Simulation summary

1. H-covered Si0.25Ge0.75(001)-2×1, strained to the lattice of Si (−3.0%), reaction H* + H* → H2(g) (recombinative desorption) at neighbouring atoms of two dimers in one row (Si-H and Si-H), A_cell = 2.36 nm²: r2SCAN+rVV10 (remark: its k-points omit Γ, so the gap may be too wide; one random arrangement of the alloy) position of the reacted slab's lowest empty electronic state relative to E_vac after release of any product gas -3.87 eV
2. Ge(100)(2×1) with two H atoms per dimer (one on each Ge), etch step (*Ge)2(*GeH)Ge• + COF2(g) → (*Ge)2(*GeH)GeF + COF(g) (the dangling bond taking F from COF2), A_cell = 1.28 nm²: HSE06-D3(BJ)//r2SCAN+rVV10 (remark: its k-points omit Γ, so the gap may be too wide) bottom of the slab's unoccupied states relative to vacuum at the end of the step, with any evolved gas removed -3.66 eV
3. β-Si₃N₄(0001) surface with 6.0 NH₂/nm² and 6.0 NH/nm², reaction N-H* + GeMe4 → N-GeMe3* + CH4 (first ligand exchange), A_cell = 1.50 nm²: HSE06-D3(BJ)//r2SCAN+rVV10 position of the reacted slab's lowest empty electronic state relative to E_vac after release of any product gas -0.74 eV
4. (101) face of α-cristobalite (SiO₂) bearing 4.9 single silanols (≡Si–OH) per square nanometre, reaction O-H* + O-AlMe(OiPr)* → (O)2Al(OiPr)* + CH4 (later ligand exchange; following O-H* + AlMe2(OiPr) → O-AlMe(OiPr)* + CH4; the grafted Al is bonded to one O and one OH of the surface), A_cell = 1.63 nm²: HSE06-D3(BJ)//r2SCAN+rVV10 position of the reacted slab's lowest empty electronic state relative to E_vac after release of any product gas -1.19 eV
5. hydroxylated rutile SnO2(110), with 4.7 terminal OH and 4.7 bridging OH per nm², etch step *Sn + *OH + HF(g) + HF(g) → *Sn-F + HF(g) + H2O(g) (HF turning OH into H2O, with a second HF as the proton's relay), A_cell = 1.29 nm²: HSE06-D3(BJ)//r2SCAN+rVV10 (remark: sensitive to the slab's thickness) bottom of the slab's unoccupied states relative to vacuum at the end of the step, with any evolved gas removed -5.25 eV
6. otherwise H-terminated 4H-SiC(112̄0), reaction F* + H* → HF(g) (recombinative desorption) at two bonded surface atoms (Si-F and C-H), A_cell = 1.07 nm²: HSE06-D3(BJ)//r2SCAN+rVV10 (remark: its k-points omit Γ, so the gap may be too wide) position of the reacted slab's lowest empty electronic state relative to E_vac after release of any product gas -2.74 eV
7. H-Si(111) surface with each top Si atom singly terminated, etch step (*Si)3Si• + C2F6(g) → (*Si)3SiF + CF3(CF2)(g) (the dangling bond taking F from C2F6), A_cell = 1.15 nm²: HSE06-D3(BJ)//r2SCAN+rVV10 (remark: its k-points omit Γ, so the gap may be too wide) bottom of the slab's unoccupied states relative to vacuum at the end of the step, with any evolved gas removed -3.66 eV
8. aminated monoclinic HfO2(001), with 3.8 bridging NH2 and 3.8 bridging OH per nm², reaction N-H* + ZnEt2 → N-ZnEt* + C2H6 (first ligand exchange), 1.06 nm² cell: HSE06-D3(BJ)//r2SCAN+rVV10 position of the reacted slab's lowest empty electronic state relative to E_vac after release of any product gas -1.66 eV